Calculated properties

Within r²SCAN on HSE06 geometries, La on Zr's site next to N on O's site in monoclinic ZrO2 (space group P21/c) (charge -1, spin 1/2, on the O site with 4 Zr at a mean 2.21 Å, about C1 symmetry, nucleus: O with 4 Zr at 2.12 to 2.36 Å, 2.6 Å from the atom with the most spin) (remark: this charge is never the stable one) is found to have a quadrupolar coupling constant χ of oxygen-17 of -0.90 MHz and a spin-up minus spin-down electron count in the atom's Voronoi cell of 0.036 electrons. Within r²SCAN on HSE06 geometries, Sr on Hf's site next to a vacancy of O in monoclinic HfO2 (space group P21/c) (charge -1, spin 1/2, on the O site with 3 Hf at a mean 2.08 Å, about C1 symmetry, nucleus: O with 3 Hf at 2.06 to 2.13 Å, 2.13 Å from the atom with the most spin) is found to have a quadrupolar coupling constant χ of oxygen-17 of 0.85 MHz and a spin-up minus spin-down electron count in the atom's Voronoi cell of 0.037 electrons.